1. fluorinated (-111)-oriented slab of monoclinic ZrO2 with 18.0 × 10¹⁴ fluorine atoms per cm², reaction Zr* + 4 F* + C2H6(g) → Zr vacancy + ZrF3(C2H5)(g) + HF(g) at a top Zr atom (originally bonded to already come out onto the surface, 6.4 Å from its site, and has 6 F), 1.33 nm² supercell with the surface rebuilt: rev-vdW-DF2//r²SCAN+rVV10 (remark: r2SCAN+rVV10 missed its lab check on which materials etch; the surface has many rebuilt forms, and lower ones may exist; the surface is metastable, as it has a lower form) overall reaction energy per removed atom 4.39 eV
2. hydrogen transfer from adsorbed CH3CH(CH3)CH3 to the N-terminated ε-TaN(10-11) surface to form adsorbed CH3C(CH3)CH3: harmonic transition-state theory on r²SCAN+rVV10//rev-vdW-DF2 (remark: the same calculation in rev-vdW-DF2 missed its lab check on barriers) log10 of the forward rate constant in s⁻¹ at 200 °C 8.2, log10 of the forward rate constant in s⁻¹ at 300 °C 8.9, log10 of the forward rate constant in s⁻¹ at 400 °C 9.4, log10 of the reverse rate coefficient in s⁻¹ per surface site at 300 °C, for unit coverages of the reacting species 3.2, common logarithm of the reaction probability per molecule striking the surface from the gas at 300 °C -0.4
3. *CH3C → *CH2C + *H over Mo(111): harmonic transition-state theory on r²SCAN+rVV10//rev-vdW-DF2 (remark: the same calculation in rev-vdW-DF2 missed its lab check on barriers) log10 of the forward rate constant in s⁻¹ at 200 °C 10.3, log10 of the forward rate constant in s⁻¹ at 300 °C 10.7, log10 of the forward rate constant in s⁻¹ at 400 °C 11.0, log10 of the reverse rate coefficient in s⁻¹ per surface site at 300 °C, for unit coverages of the reacting species 6.6
4. octafluorocyclobutane adsorbed on bare MgO(100), intact molecule, surface coverage 0.71 nm^-2: ωB97M-V//r²SCAN+rVV10 (remark: not checked against measurements) adsorption energy, defined as E(adsorbate/surface) − E(surface) − E(free adsorbate) -0.56 eV
5. cyclo[CH(O)CHCHCHCHCHCHCH](ads) + O(ads) → cyclo[C(O)CHCHCHCHCHCHCH](ads) + OH(ads) on Cu(111): RPBE//rev-vdW-DF2 reaction barrier referenced to the separately adsorbed reactants 0.54 eV
6. amorphous TiO2 with 4.1 OH per nm², reaction O-H* + Hf(NMe2)4 → O-Hf(NMe2)3* + HNMe2 (Hf(NMe2)4 = tetrakis(dimethylamido)hafnium), 1.46 nm² cell, gas at 10 Pa: transition-state theory on rev-vdW-DF2//r²SCAN+rVV10 (remark: not checked against measurements; one patch of a glass that a learned potential made) Arrhenius desorption energy E_des of the gaseous product, T = 250 °C 1.11 eV, log10(k_des/s⁻¹) of the gaseous product at 250 °C 7.3
7. O-vacancy defect in a-In-Ga-Zn-O of metal composition In:Ga:Zn = 5:1:3 (atomic), electron chemical potential at the CBM, ½O2 as the reservoir: HSE06 (relaxed in HSE06) (remark: a learned potential made the glass; not checked against measurements) σ(E_f,min + E_m,LR) over samples, q = +2 0.28 eV
8. gaseous CF3Cl, name: chlorotrifluoromethane: ωB97X-D3(BJ) zero point energy (ZPE) 0.415 eV, smallest harmonic wavenumber 348 cm-1, max. harmonic vib. freq. 1235 cm-1
9. a-Al2O3 (7.2 OH/nm²), reaction MoCl5 → MoCl4* + Cl* at a full inhibitor layer of benzotriazole (bound by benzotriazole + OH* → C6H4N3* + H2O; 3.6 per nm²), less one molecule per cell,, supercell area 1.11 nm², p_gas = 10 Pa: transition-state theory on optB88-vdW//r²SCAN+rVV10 (remark: not checked against measurements; an unconfirmed saddle; one patch of a glass that a learned potential made; the slab has a lower form; with estimated vibrations) Arrhenius activation energy for reaction from the adsorbed state (400 °C) 1.05 eV, log10 of the first-order rate constant for reaction of the adsorbed species, in s⁻¹, at 400 °C 5.3, base-10 logarithm of the per-site forward rate in s⁻¹ at 400 °C, assuming no reverse reaction 2.4
10. (100) 180° domain wall in tetragonal Pb0.667Sr0.333TiO3, random solid solution, one 180-site model: PBEsol on r²SCAN+rVV10 geometries (remark: not checked against measurements; its three steps pass no Sr) mean DW migration barrier, planar wall, per step 26 mJ/m²
11. ZnF2(110), reaction Zn(Me2amd)2* → Zn vacancy + Zn(Me2amd)2(g) (Me2amd = N,N'-dimethylacetamidinate) at a top Zn atom (originally bonded to 5 F), 1.65 nm² cell: RPBE//r²SCAN+rVV10 (remark: not checked against measurements; a state may be metastable) etch product desorption energy -0.03 eV
12. oxygen vacancy with 2 neighboring O replaced by 2 N near the interface between amorphous SiO2 and amorphous InGaZnO4 (model 2), 0.5 Å from interface 2 on the amorphous InGaZnO4 side: TASK (remark: one site in one model; shallow levels aren't counted; the defect moves or rebonds away from this site; includes a wider rearrangement of the stack) stable charge state at the VBM of amorphous InGaZnO4 4 e, q(E_F = E_CBM), a-InGaZnO4 0.00 e
13. bare TiN(100), reaction [C6H3N3]H* + RuO4 → [C6H3N3]ORuO2(OH)* at a full inhibitor layer of benzotriazole (bound by benzotriazole → C6H4N3* + ½ H2; 5.0 per nm²), 1.78 nm² cell: rev-vdW-DF2//r²SCAN+rVV10 (remark: not checked against measurements; from a constrained structure, not a true saddle; the true top may be higher) ΔE_TS (vs. separated reactants) 0.04 eV
14. conversion of adsorbed CH3CH(CH3)NCH and adsorbed oxygen into adsorbed CH3CH(CH3)NC and adsorbed OH on Ni(111): harmonic transition-state theory on optB88-vdW//rev-vdW-DF2 (remark: the same calculation in rev-vdW-DF2 missed its lab check on barriers) lg(k_f/s⁻¹) at 200 °C, site-normalised, unit coverages 1.1, lg(k_f/s⁻¹) at 300 °C, site-normalised, unit coverages 3.4, lg(k_f/s⁻¹) at 400 °C, site-normalised, unit coverages 4.9, log10 of the reverse rate coefficient in s⁻¹ per surface site at 300 °C, for unit coverages of the reacting species 1.8
15. InP (indium phosphide) [F-43m], Si solute atom at an In lattice site, coherent TB on (111),, rotation-type twin, net charge +1, vs. the equivalent bulk site on whichever side of the polar fault is lower in energy: r²SCAN (VASP) (remark: not checked against measurements; uncertain by about 0.005 eV from the potential step across the fault) site energy at 1.3 Å from the fault center toward the anion face (hexagonal stacking) 0.037 eV, site energy at 2.1 Å from the fault center toward the cation face (cubic stacking) -0.010 eV, relative energy of the site in a cubic-stacked layer 4.7 Å from the fault centre towards the anion-terminated face 0.018 eV, site energy at 5.6 Å from the fault center toward the cation face (cubic stacking) -0.001 eV
16. OSG network (SiCOH) of composition Si22C22O33H66 with as many CH3 groups as silicon atoms, reaction Si-O + HCl → Si-Cl + H-O of one molecule with one Si-O bond, single typical site: bond length 1.63 Å, Si under attack with 3 O and 1 C neighbors, departing O with 2 Si neighbors and a bond angle of 145°: PBE0-D3(BJ) on r²SCAN+rVV10 geometries (remark: the same calculation in r2SCAN+rVV10 missed its lab check on reaction energies; the glass is a bond-switching model) ΔE_rxn (vs. free molecule + empty glass, negative = favourable) 0.04 eV
17. amorphous 1:4:1 indium-gallium-zinc oxide, In atom (bonded to 5 O; 2.69 Å from the defect) at an O vacancy holding two H (charge +2; as one H on metal and a hydroxyl; the missing O was bonded to 3 Ga; nearest metals Ga at 1.8 Å, Ga at 2.4 Å, Ga at 2.8 Å, Ga at 2.9 Å and Ga at 3.1 Å): r²SCAN (remark: not checked against measurements; a learned potential made the glass; without the cell's charged background, about 0.2 eV higher per unit of positive charge; with the core hole its sign may differ) initial-state In 1s core-level shift (CLS) from the mean In binding energy in the defect-free film 0.17 eV, In 1s BE shift (initial state only, same atom, defective minus pristine) 0.15 eV
18. the gas-phase dissociative electron attachment e⁻ + CBr2I → CBr2⁻ + I: CCSD(T)//ωB97X-D3(BJ) (remark: not checked against measurements) reaction threshold energy from thermochemistry at 0 K -0.28 eV
19. the gas-phase dissociation MoCpH2⁺ (rearranged) → MoH2 + Cp⁺: ωB97M-V//ωB97X-D3(BJ) (remark: not checked against measurements) 0 K dissociation energy 5.18 eV
20. a-HfO2 (6.7 OH/nm²), reaction Ti(NMe2)4 → Ti(NMe2)3* + NMe2* (Ti(NMe2)4 = tetrakis(dimethylamido)titanium), 1.19 nm² supercell: ωB97M-V//r²SCAN+rVV10 (remark: r2SCAN+rVV10 missed its lab check on barriers; a lower path may exist; one patch of a glass that a learned potential made) ΔE_TS (vs. separated reactants) -0.70 eV
21. dissociation step *COH → *OH + *C on the (110) facet of CoSi2 terminated by both Co and Si: harmonic transition-state theory on r²SCAN+rVV10//rev-vdW-DF2 (remark: the same calculation in rev-vdW-DF2 missed its lab check on barriers; the surface itself rearranges) log10 of the forward rate constant in s⁻¹ at 200 °C -1.0, log10 of the forward rate constant in s⁻¹ at 300 °C 1.4, log10 of the forward rate constant in s⁻¹ at 400 °C 3.0, log10 of the reverse rate coefficient in s⁻¹ per surface site at 300 °C, for unit coverages of the reacting species -7.0
22. Y_Hf defect at the head-to-tail 90° (011) domain wall in Pca21 HfO2, b↔c twin, twin operation (a,c,b), charge state -1, defect at (0, 0, 0) in the nonpolar parent cell, wall area 74 Å² per defect, O atoms remain in their cation tetrahedra during wall motion: LDA on r²SCAN+rVV10 geometries (remark: not checked against measurements) activation energy for motion of an equal area of pristine domain wall 0.088 eV
23. rutile germania, H_i-Vac_Ge complex, charge -2, spin 1/2, about Cs symmetry, nucleus: Ge with 6 O at 1.86 to 1.92 Å, 1.92 Å from the atom with the most spin: PBEsol on HSE06 geometries ⁷³Ge NQCC (eQV_zz/h) 10.1 MHz, site spin magnetisation (Voronoi-cell integration) -0.006 electrons
24. Si3Ge (P-4m2) with As on 3.12% of the Ge sites (3.8×10²⁰ cm⁻³), ordered alloy, periodic array of neutral dopants, at the undoped r2SCAN lattice, no spin-orbit coupling: r²SCAN (remark: not checked against measurements) ΔE_V on doping (host-core aligned) -0.026 eV, valence-band-edge spectral weight after doping 99 %, VBM weight on As 0.6 %, host-core-aligned shift of the conduction band minimum (CBM) with doping -0.088 eV, unfolded spectral weight of the conduction band minimum 91 %, projection of the CBM state onto As 5.7 %
25. 4H-silicon carbide, Vac_Si-P_C complex, Si on h and C on k, m = 0 μB at charge -1, m = 1 μB at charge -2, q = -2 in a metastable configuration: HISS (remark: the same atoms are lower as another defect; a lower electronic state was found; such values missed their lab check) full width at half maximum of the emission band at 0 K for hole capture at charge -2 0.40 eV
26. gas-phase reaction HfCp2(OtBu)2 → HfCp2(OH)(OtBu) + Me2C=CH2: transition-state theory on r²SCAN-D4//PBE0-D3(BJ) (remark: not checked against measurements) log10 of the HPL rate constant k∞ in s⁻¹ at 200 °C -11.9, log10 of the HPL rate constant k∞ in s⁻¹ at 300 °C -7.4, log10 of the HPL rate constant k∞ in s⁻¹ at 400 °C -4.3
27. Si-N cleavage in SiH2(NH2)-NHSiH3 (cluster model of H-rich nitride or polysilazane, water as reactant and solvent), microsolvated by 3 additional waters, in pure water, associative channel: ωB97M-V/C-PCM//B3LYP-D4 (remark: this method missed its lab check) G(reactant complex) − G(separated reactants) at 25 °C 22.3 kJ mol⁻¹, relative Gibbs energy of TS1 (Si-O formation, 25 °C, separated reactants taken as zero) 84.2 kJ mol⁻¹, free-energy difference at 25 °C (first intermediate, an adduct, minus separated reactants) -8.0 kJ mol⁻¹, G_rel of the 2nd TS (H transfer, 25 °C, reference: reactants at infinite separation) 34.2 kJ mol⁻¹, Gibbs energy ΔG of the 2nd intermediate (addition complex) relative to the infinitely separated reactants at 25 °C 27.8 kJ mol⁻¹, ΔG(INT3, adduct) vs. separated reactants at 25 °C 14.6 kJ mol⁻¹
28. reaction CH3C(O)OOH + Si(OH)3(SiH3) → CH3COOH + Si(OH)3(OSiH3) in aqueous solution, un-ionized molecules at 1 M in pure water, without explicit solvation: LC-ωPBE-D3(BJ)/SMD//B3LYP-D4 (remark: checked against only a few measurements) Δ_rG(25 °C) -539.9 kJ mol⁻¹
29. Si4O5N2/Si(001) interface, Si dangling bond (backed by three Si, a model of the Pb1 centre) (charge 0; spin moment 1 μB; 1.1 Å into the Si from the interface; nearest its centre are Si at 0.0 Å, Si at 2.3 Å and Si at 2.3 Å) in a stack: PBEsol on HSE06 geometries (remark: atoms' shifts narrowly missed their lab check; one small model of the interface) defect-induced Si 2p core-level binding-energy shift without final-state effects, for an individual atom 0.0 Å from the defect centre 0.24 eV, defect-induced ΔE_B(Si 2p) (initial state, one atom 2.3 Å from the defect center, lower of 2 distinct values there) 0.00 eV, defect-induced Si 2p BE shift without final-state effects (mean of 2 atoms 2.3 Å from the defect center, higher signed value of the 2 site types there) 0.06 eV, defect-induced O 1s core-level binding-energy shift without final-state effects, for an individual atom 3.0 Å from the defect centre 0.07 eV, initial-state contribution to the defect-induced O 1s binding-energy shift ΔE_B, averaged over 2 atoms at a distance of 3.3 Å from the defect center -0.01 eV, defect-induced O 1s core-level binding-energy shift without final-state effects, for an individual atom 3.4 Å from the defect centre 0.00 eV
30. bare W(110), reaction Hf(NO3)4 → HfN4O12* (with its ring open) at a full inhibitor layer of bis(dimethylamino)dimethylsilane (bound by SiMe2(NMe2)2 → SiC4H12N* + C2H6N*; 1.3 per nm²), less one molecule per cell,, 1.48 nm² cell: optB88-vdW//r²SCAN+rVV10 (remark: not checked against measurements; a product has no bond to the surface, and might desorb; other bonds change too) ΔE_rxn (separated reactants → adsorbed products) -18.12 eV
31. the gas-phase dissociation SbOBr2 → SbOBr + Br: B2GP-PLYP-D3(BJ)//ωB97X-D3(BJ) (remark: not checked against measurements) bond dissociation energy (BDE) at 0 K 0.97 eV
32. gas-phase dissociation LaCl2(NHMe) → LaCl(NHMe) + Cl: B2GP-PLYP-D3(BJ)//ωB97X-D3(BJ) (remark: not checked against measurements) bond dissociation energy (BDE) at 0 K 5.36 eV